First-principles data

fluorite-type PtSn₂ by r²SCAN => B_0 106 GPa
ScBeB in P-62m by GGA-PBE => B_0 136 GPa
LuRu₂Si₂ in #139 by GGA-PBE => B_0 160 GPa
Ga₃InTe₆ in #8 by r²SCAN => B_0 17 GPa
B₂Co₂Tb in #139 by GGA-PBE => B_0 146 GPa
MgN₆W₃ in #194 by r²SCAN => B_0 326 GPa
CGeMn₃ in #221, spin-restricted by r²SCAN => B_0 264 GPa
NbSbSc in #139 by r²SCAN => B_0 111 GPa
COTi₂ in #166 by GGA-PBE => B_0 223 GPa
Cl₆Cs₃Tl in #216 by r²SCAN => B_0 14 GPa
α-MnS in Fm-3m by r²SCAN => B_0 84 GPa; vs observed: bulk modulus = 81 GPa (298 K, isothermal)
BSbSnTi₆ in #174, spin-restricted by r²SCAN => B_0 130 GPa
InPt in #198 by GGA-PBE => B_0 137 GPa
AlNbPt in #62 by r²SCAN => B_0 197 GPa
N₃Na₄Re in #9 by r²SCAN => B_0 45 GPa
CaZn2Al2 in I4/mmm by r²SCAN => B_0 69 GPa
B₆HfLuTa in #187 by r²SCAN => B_0 252 GPa
TaCo2B4 in P42/nmc by r²SCAN => B_0 314 GPa
GaNd₂Zn in #123 by r²SCAN => B_0 58 GPa
spinel cadmium ferrite by r2SCAN+rVV10 => B_0 174 GPa
Ge₂HoRu₄V in #141, spin-restricted by GGA-PBE => B_0 199 GPa
ReSbV₆ in #200 by r²SCAN => B_0 207 GPa
N₆W₃Zn in #194 by r²SCAN => B_0 330 GPa
wurtzite-derived magnesium germanium nitride by r²SCAN => B_0 162 GPa